Hg2Zn7CdS4Se6 [Cm] / DFT (r2SCAN) / mean distance from Zn to its 4 nearest neighbours: 2.432 Å / mean distance from Cd to its 4 nearest neighbours: 2.605 Å
CdMg4ZnO6 [Cm] / DFT (r2SCAN) / mean distance from Zn to its 4 nearest neighbours: 2.013 Å / mean distance from Mg to its 4 nearest neighbours: 1.976 Å
Mg6ZnHg3S2Te8 [Cm] / DFT-PBEsol / mean distance from Zn to its 4 nearest neighbours: 2.549 Å / mean distance from Hg to its 4 nearest neighbours: 2.772 Å
Cd3Zn3Se5Te [Cm] / hybrid DFT (HSE06) / mean distance from Zn to its 4 nearest neighbours: 2.544 Å
Zn2Cd2SSe2Te [Amm2] / DFT-PBEsol / mean distance from Zn to its 4 nearest neighbours: 2.480 Å
Cd2MgZn3O6 [Cm] / DFT-PBEsol / mean distance from Zn to its 4 nearest neighbours: 1.984 Å / mean distance from Mg to its 4 nearest neighbours: 1.978 Å